DFT results

compound & symmetry & method & bulk elastic modulus [GPa] \\
\hline
orthorhombic NpAgCsS₃ & Cmcm & r²SCAN+rVV10 & 37 \\
monoclinic Hf₂P₂O₁₂Se & Pc & r²SCAN+rVV10 & 45 \\
tetragonal Ru₃CoSc₄ & I4/mmm & r2SCAN meta-GGA & 131 \\
orthorhombic Ga₂Mg₃Si₂ & Immm & r2SCAN meta-GGA & 64 \\
tetragonal Au₃Ta & P4/mmm & r2SCAN meta-GGA & 173 \\
tetragonal Nb₂SrBaO₆ & P4/mmm & r2SCAN meta-GGA & 187 \\
orthorhombic Mn₃Rb₂Te₄ & Ibam & r2SCAN meta-GGA & 20 \\
orthorhombic TiTe₅ & Cmcm & r²SCAN+D4 & 24 \\